Calculated properties

1. LuO2 (space group P-1): r2SCAN lowest optical-branch frequency at the BZ center (negative for an imaginary mode) 64.38 cm-1
2. Ti3Fe2Zn (space group P4/mmm, No. 123): SevenNet-l3i5 (machine-learned potential) lowest optical-branch frequency at the BZ center (negative for an imaginary mode) 91.81 cm-1